First-principles data

PBEsol ΔSCF on r2SCAN geometries predicts that the complex formed by Si replacing Ga and Mg replacing Ga (Si_Ga–Mg_Ga) in β-Ga₂O₃ (charge 0, on the Ga site with 6 O at 1.94 to 2.07 Å and the Ga site with 4 O at 1.84 to 1.87 Å, atom: O with 1 Si at 1.63 Å, 1 Ga at 1.87 Å and 1 Mg at 2.09 Å, 1.6 Å from the defect) (remark: such values missed their lab check) has a core-level O 1s binding-energy shift (relative to the same site in the perfect crystal) of 0.50 eV and a core-level O 1s binding-energy shift (relative to the mean over O's sites in the perfect crystal) of 0.61 eV.
PBEsol ΔSCF on r2SCAN+rVV10 geometries predicts that an O atom (bonded to C and Hf, and to Mo of the surface; one of 3 alike) of intact adsorbed Hf(OEt)4 on bare Mo(110) surface (adsorbate coverage of 0.65 per nm²) (remark: not checked against measurements) has a core-level O 1s binding-energy shift (relative to O bonded to C and Hf in gaseous Hf(OEt)4, a mean over 4 such atoms, after adding the adsorbate-free surface's work function) of -0.41 eV.
LAK ΔSCF on r2SCAN geometries gives an O atom (neighbours Ga at 1.80 Å (which has 4 O), Ga at 1.83 Å (4 O), Zn at 2.14 Å (3 O); 3.13 Å from the defect) at interstitial H (charge -1; as H on metal; nearest metals Zn at 1.6 Å, Zn at 1.8 Å, Zn at 3.1 Å, Zn at 3.2 Å and Ga at 3.3 Å) in amorphous ternary oxide containing gallium and zinc in a mole ratio of 1 to 5 (remark: not checked against measurements; a learned potential made the glass; usually not the lowest form at this charge; without the cell's charged background, about 0.2 eV higher per unit of positive charge) a core-level O 1s binding-energy shift (relative to its element's mean in the defect-free film) of 0.11 eV.
PBEsol ΔSCF on r2SCAN geometries predicts that the complex formed by an interstitial Li atom and Ba replacing Hf (Liᵢ–Ba_Hf) in monoclinic HfO₂ (P2₁/c) (charge -1, atom: O with 1 Li at 1.89 Å, 2 Hf at 1.95 to 2.06 Å and 1 Ba at 2.40 Å, 1.9 Å from the defect) (remark: such values missed their lab check) has a core-level O 1s binding-energy shift (relative to the same site in the perfect crystal) of -0.46 eV and a core-level O 1s binding-energy shift (relative to the mean over O's sites in the perfect crystal) of -0.70 eV.
r2SCAN ΔSCF predicts that an O atom (of a hydroxyl; neighbours In at 2.21 Å (which has 6 O), In at 2.22 Å (5 O), In at 2.55 Å (4 O); H at 0.969 Å; 0.97 Å from the defect) at interstitial H (charge -1; as a hydroxyl; nearest metals In at 2.6 Å, Ga at 2.6 Å, In at 2.6 Å, In at 2.6 Å and Ga at 2.9 Å) in a-In–Ga–Zn–O with cation ratio In:Ga:Zn = 3:2:1 (remark: a learned potential made the glass; it may ionize in a larger cell; metals trap two of the electrons, and in HSE06 such forms are almost never as stable as charge +1; without the cell's charged background, about 0.2 eV higher per unit of positive charge) has a core-level O 1s binding-energy shift (relative to its element's mean in the defect-free film) of 0.92 eV.
HSE06 ΔSCF predicts that an O atom (bonded to 2 Si at 1.64 to 1.66 Å with an angle of 143°; 1.1 Å from the defect's centre; 2.2 Å into the Si from the interface) at a Si vacancy (charge +2; 2.1 Å into the Si from the interface) in a stack of SiO₂ on Si(001) with 1.5% biaxial tension (remark: atoms' shifts narrowly missed their lab check; one small model of the interface; atoms move off their sites) has a core-level O 1s binding-energy shift (relative to the same atom without the defect) of 0.65 eV.
r2SCAN ΔSCF gives an O atom (of a hydroxyl; neighbours Zn at 1.97 Å (which has 4 O), Zn at 2.09 Å (4 O), Zn at 2.22 Å (5 O); H at 0.993 Å; 0.99 Å from the defect) at interstitial H (charge +1; as a hydroxyl; nearest metals Zn at 2.3 Å, Zn at 2.4 Å, Zn at 2.5 Å, Zn at 2.5 Å and Zn at 2.8 Å) in amorphous ternary oxide containing indium and zinc in a mole ratio of 1 to 5 (remark: a learned potential made the glass; without the cell's charged background, about 0.2 eV higher per unit of positive charge) a core-level O 1s binding-energy shift (relative to its element's mean in the defect-free film) of 1.44 eV.
HSE06 ΔSCF predicts that an O atom (bonded to 1 H at 0.97 Å and 1 Si at 1.58 Å with an angle of 128°; bonded to the added H; 4.2 Å into the amorphous SiO2 from the interface) at an O vacancy with added H (charge +3; 4.6 Å into the amorphous SiO2 from the interface) in a stack of a-SiO₂ on a-InGaZnO₄ (model 2) (remark: atoms' shifts narrowly missed their lab check; one small model of the interface; includes a wider rearrangement of the stack; atoms move off their sites; the passivant doesn't stay bonded at the defect) has a core-level O 1s binding-energy shift (relative to the same atom without the defect) of 1.83 eV.
r2SCAN ΔSCF on HSE06 geometries predicts that an O atom (bonded to 2 Al at 1.79 to 1.80 Å and 1 Ga at 1.90 Å; 1.3 Å into the amorphous Al2O3 from the interface) in a stack of amorphous Al₂O₃ film on amorphous In₃GaZn₂O₈ (remark: atoms' shifts narrowly missed their lab check; one small model of the interface) has a core-level O 1s binding-energy shift (relative to the mean line inside the amorphous Al2O3) of 0.38 eV.
r2SCAN ΔSCF gives the complex formed by Si replacing Zr and Ga replacing Zr (Si_Zr–Ga_Zr) in m-O₂Zr (charge -1, atom: O with 1 Si at 1.66 Å, 1 Ga at 2.03 Å and 1 Zr at 2.15 Å, 1.7 Å from the defect) (remark: such values missed their lab check) a core-level O 1s binding-energy shift (relative to the same site in the perfect crystal) of 0.74 eV, a core-level O 1s binding-energy shift (relative to the mean over O's sites in the perfect crystal) of 0.51 eV, an initial-state part of the O 1s shift (relative to the same site in the perfect crystal) of 0.23 eV and a final-state (screening) part of the O 1s shift (relative to the same site in the perfect crystal) of 0.51 eV.
r2SCAN ΔSCF on r2SCAN+rVV10 geometries gives an O atom (in C3H11AlNO3; bonded to O and Al; accepting an H bond from O) of the adsorbed product of the step O-AlH2(NMe3)* + O3 → O-AlH(NMe3)(OOOH)* (earlier: AlH3(NMe3) binds at O-H and loses H as H2) on OH-terminated α-cristobalite SiO₂(101) bearing 4.9 single Si–OH groups per square nanometer (adsorbate coverage of 0.61 per nm²) (remark: not checked against measurements; the product may have lower forms; less sure, as electrons probably drifted into a level that the hole pulls down) a core-level O 1s binding-energy shift (relative to O bonded to O in gaseous O3) of -2.82 eV and a final-state (screening) part of the O 1s shift (relative to O bonded to O in gaseous O3) of -1.56 eV.
r2SCAN ΔSCF on HSE06 geometries predicts that an O atom (bonded to 1 H at 0.96 Å and 3 Ga at 2.02 to 2.10 Å; bonded to the added H; 1.4 Å into the β-Ga2O3 from the interface) at an O vacancy with added 2 H (charge +2; 0.6 Å into the amorphous Al2O3 from the interface) in a stack of non-crystalline Al₂O₃ on the (2̄01) plane of beta-phase Ga₂O₃ (remark: atoms' shifts narrowly missed their lab check; one small model of the interface; the glass has partly ordered; atoms move off their sites) has a core-level O 1s binding-energy shift (relative to the same atom without the defect) of 1.91 eV.
r2SCAN ΔSCF gives an O atom (of a hydroxyl; neighbours Ga at 2.01 Å (which has 5 O), In at 2.18 Å (6 O), In at 2.38 Å (6 O); H at 0.972 Å; 0.97 Å from the defect) at interstitial H (charge +1; as a hydroxyl; nearest metals Ga at 2.5 Å, In at 2.6 Å, In at 2.8 Å, In at 2.8 Å and In at 3.1 Å) in amorphous In-Ga-Zn oxide (In:Ga:Zn = 2:3:1) (remark: a learned potential made the glass; without the cell's charged background, about 0.2 eV higher per unit of positive charge) a core-level O 1s binding-energy shift (relative to its element's mean in the defect-free film) of 1.47 eV.
HSE06 ΔSCF on r2SCAN geometries predicts that an O atom (neighbours Zn at 1.95 Å (which has 5 O), Zn at 1.95 Å (4 O), Zn at 2.01 Å (5 O), In at 2.11 Å (5 O); 3.52 Å from the defect) at an O vacancy holding one H (charge +1; as H on metal; the missing O was bonded to 1 In and 3 Zn; nearest metals Zn at 1.7 Å, Zn at 2.0 Å, Zn at 2.3 Å, In at 2.8 Å and In at 3.1 Å) in amorphous ternary oxide containing indium and zinc in a mole ratio of 1 to 2 (remark: not checked against measurements; a learned potential made the glass; includes a lasting rearrangement of the glass; without the cell's charged background, about 0.2 eV higher per unit of positive charge) has a core-level O 1s binding-energy shift (relative to its element's mean in the defect-free film) of 0.25 eV.
r2SCAN ΔSCF on HSE06 geometries gives an O atom (bonded to 1 Hf at 1.92 Å and 1 Zr at 1.97 Å with an angle of 118°; 2.6 Å from the defect's centre; 0.4 Å into the orthorhombic Hf0.5Zr0.5O2 from the interface) at an O vacancy (charge -2; 3.0 Å into the orthorhombic Hf0.5Zr0.5O2 from the interface) in a stack of orthorhombic Hf0.5Zr0.5O2(100) on amorphous SiO2 (remark: atoms' shifts narrowly missed their lab check; one small model of the interface; the alloy is an ordered stand-in) a core-level O 1s binding-energy shift (relative to the same atom without the defect) of -0.81 eV.
r2SCAN ΔSCF on HSE06 geometries gives an O atom (bonded to 2 Si at 1.62 Å with an angle of 132°; 3.3 Å from the defect's centre; 2.4 Å into the amorphous SiO2 from the interface) at a Si dangling bond (backed by three Si, a centre of the Pb family) with added F (charge 0; 0.1 Å into the Si0.75Ge0.25 from the interface) in a stack of SiO2 on Si0.75Ge0.25(110) strained to Si (remark: atoms' shifts narrowly missed their lab check; one small model of the interface) a core-level O 1s binding-energy shift (relative to the same atom without the defect) of -0.07 eV.